Calculated properties

When a (11-20) surface slab of CaPtAl2 (approximately 9 Å thick, indexed in the unit cell of the ordered structure) is calculated with TASK, the density of states within about 0.2 eV of the Fermi level is 0.376 states/eV per atom.
When a (100)-oriented BaRu2Ge2 surface (Fddd) (d_slab = 7.9 Å) is calculated with AM05, the density of states within about 0.2 eV of the Fermi level is 0.778 states/eV per atom.
We ran HSE on a (100) surface slab of CaMg2Cu4 (thickness t ≈ 8 Å (ordered-cell indices), Ni substitution at the outermost Cu sites) (remark: doubtful) and found that its density of states within about 0.2 eV of the Fermi level is 0.382 states/eV per atom.
We ran r²SCAN on SnPo (F-43m) and found that its density of states within about 0.2 eV of the Fermi level is 0.274 states/eV per atom and its mean Fermi velocity is 4.055 10⁵ m/s.
When a (001)-oriented SrNbO3 surface (Pnma) (d_slab = 5.7 Å) is calculated with r²SCAN (remark: doubtful), the density of states within about 0.2 eV of the Fermi level is 0.422 states/eV per atom.
We ran r²SCAN on Ta2W2VC5 (I4/mmm) and found that its density of states within about 0.2 eV of the Fermi level is 0.462 states/eV per atom.
We ran r²SCAN on NiB (Cmcm) and found that its density of states within about 0.2 eV of the Fermi level is 0.269 states/eV per atom and its mean Fermi velocity is 5.086 10⁵ m/s.
When RhCu2 (P-3m1) is calculated with GGA-PBEsol, the density of states within about 0.2 eV of the Fermi level is 0.796 states/eV per atom and the mean Fermi velocity is 3.923 10⁵ m/s.
We ran GGA-PBEsol on the (100) surface of Pt2Cu5Ge (Pbam) (10.5 Å film) and found that its density of states within about 0.2 eV of the Fermi level is 0.328 states/eV per atom.
We ran LDA on a (100)-oriented Zr2TiN surface (Immm) (d_slab = 9.9 Å) and found that its density of states within about 0.2 eV of the Fermi level is 0.951 states/eV per atom.
We ran r²SCAN on a (110)-oriented fluorite PaO2 surface (d_slab = 3.8 Å) and found that its density of states within about 0.2 eV of the Fermi level is 1.475 states/eV per atom.
We ran HSE on a (11-20)-oriented Ni3Au2CuSn6 surface (P-31m) (d_slab = 10.6 Å) and found that its density of states within about 0.2 eV of the Fermi level is 0.445 states/eV per atom.
We ran MS2 on a (0001)-oriented ScAl2Si2 surface (P-3m1) (d_slab = 6.2 Å) and found that its density of states within about 0.2 eV of the Fermi level is 0.492 states/eV per atom.
We ran r²SCAN on the (11-20) surface of RhCo5Ni (R3m) (3.8 Å film) and found that its density of states within about 0.2 eV of the Fermi level is 0.897 states/eV per atom, its spin polarisation near the Fermi level is -66.35 % and its largest spin moment on one atom is 2.146 μB.
When the (110) surface of Pt3Ni (Pmmm) (6.6 Å film) is calculated with HSE, the density of states within about 0.2 eV of the Fermi level is 0.426 states/eV per atom, the spin polarisation near the Fermi level is -46.80 % and the largest spin moment on one atom is 1.477 μB.
When ordered Mg0.8Zn0.2Ag (P4/mmm) is calculated with HSE, the density of states within about 0.2 eV of the Fermi level is 0.228 states/eV per atom.
When SrLaAgIn (F-43m) is calculated with HSEsol+SOC, the density of states within about 0.2 eV of the Fermi level is 0.635 states/eV per atom and the mean Fermi velocity is 4.628 10⁵ m/s.
When a (110)-oriented ordered NbW0.5Mo0.5 surface (Fm-3m) (d_slab = 9.0 Å) is calculated with LDA, the density of states within about 0.2 eV of the Fermi level is 0.909 states/eV per atom.
We ran r²SCAN+SOC on Y5CuGa4 (P4/mmm) and found that its density of states within about 0.2 eV of the Fermi level is 0.571 states/eV per atom.
When PdNi4 (C2/m) is calculated with rMS-RPBEl, the density of states within about 0.2 eV of the Fermi level is 1.250 states/eV per atom, the spin polarisation near the Fermi level is -76.20 % and the largest spin moment on one atom is 0.774 μB.
We ran HSE on NaCl-type ScSe and found that its density of states within about 0.2 eV of the Fermi level is 0.491 states/eV per atom and its mean Fermi velocity is 8.244 10⁵ m/s.
When a (001)-oriented Co3Pt4Ni2 surface (C2/m) (d_slab = 15.0 Å) is calculated with HSE, the density of states within about 0.2 eV of the Fermi level is 0.263 states/eV per atom, the spin polarisation near the Fermi level is -24.36 % and the largest spin moment on one atom is 2.521 μB.
We ran r²SCAN+SOC on a (001)-oriented CaLa4N4 surface (I4/m) (d_slab = 5.3 Å) and found that its density of states within about 0.2 eV of the Fermi level is 0.403 states/eV per atom.
When a (100) surface slab of ZrAu2 (about 7 Å thick, with palladium in place of the outermost gold) is calculated with BLYP, the density of states within about 0.2 eV of the Fermi level is 1.278 states/eV per atom.